Simulation summary

wurtzite GaN (space group P6<sub>3</sub>mc), Cd-for-Ga substitution, charge 0, spin 1/2, about Cs symmetry, nucleus: Ga with 4 N at 1.92 to 1.96 Å, 5.17 Å from the atom with the most spin, mean of 2 alike by hybrid DFT (HSE06) (remark: the isotropic part lacks core polarization) => smallest-magnitude principal value of the ⁶⁹Ga hyperfine tensor -9.72 MHz, intermediate-magnitude principal value of the ⁶⁹Ga hyperfine tensor -15.7 MHz, ⁶⁹Ga principal hyperfine coupling constant (largest in magnitude) -16.9 MHz